Calculated properties

* GaPt2LaSi(101) surface in P4/nmm, No. 129: r2SCAN surface energy γ 1.30 J/m²
* Pd9Si2(101) surface in Pnma, No. 62: r2SCAN surface energy γ 1.61 J/m²
* CaMnFeGe2 in P4/nmm, (102) surface: r2SCAN surface energy γ 1.14 J/m²
* RuV2B2(221) surface in P4/mbm, No. 127: r2SCAN surface energy γ 3.18 J/m²
* Co4MnGe6(114) surface in I-42m, No. 121: r2SCAN surface energy γ 1.45 J/m²
* FeNbB(21-31) surface in P-62m, No. 189: r2SCAN surface energy γ 3.32 J/m²
* perovskite TcCaO3(121) surface: r2SCAN surface energy γ 1.56 J/m²
* PtLaSi2(101) surface in Cmcm, No. 63: r2SCAN surface energy γ 1.33 J/m²
* BaPd2InSn in P4/nmm, (101) surface: r2SCAN (remark: perhaps lowered by a distortion) surface energy γ 0.80 J/m²
* Ti2Zr(11-21) surface in P6/mmm, No. 191: r2SCAN surface energy γ 1.99 J/m²
* Cu3Zr3C(211) surface in Fd-3m, No. 227: r2SCAN surface energy γ 1.97 J/m²
* magnesium orthotellurate(01-12) surface in R-3, No. 148: r2SCAN surface energy γ 1.35 J/m²
* In4Rb(213) surface in I4/mmm, No. 139: r2SCAN (remark: perhaps lowered by a distortion) surface energy γ 0.49 J/m²
* RbNaPbO3 in Cmcm, (110) surface: r2SCAN surface energy γ 0.43 J/m²
* SnHgRb2Te4(301) surface in I-42m, No. 121: r2SCAN surface energy γ 0.25 J/m²
* InAuI4(101) surface in P2_1/m, No. 11: r²SCAN+rVV10 surface energy γ 0.16 J/m²
* orthorhombic Fe3B in Pnma, (110) surface: r2SCAN surface energy γ 2.65 J/m²
* fluorine(310) surface in Cmce, No. 64: r²SCAN+rVV10 surface energy γ 0.11 J/m²
* BiNa3O4(011) surface in P2/c, No. 13: r2SCAN surface energy γ 0.68 J/m²
* gadolinium molybdate(010) surface in C2/c, No. 15: r²SCAN+U surface energy γ 0.48 J/m²
* SnCdSbP(021) surface in Cc, No. 9: r²SCAN+rVV10 surface energy γ 0.57 J/m²
* SnNi2Sc2(041) surface in Cmmm, No. 65, nonmagnetic calculation: r2SCAN surface energy γ 1.35 J/m²
* rhombohedral germanium telluride(01-15) surface: r²SCAN+rVV10 surface energy γ 0.38 J/m²
* RhSmGe3(112) surface in I4mm, No. 107: r2SCAN surface energy γ 1.01 J/m²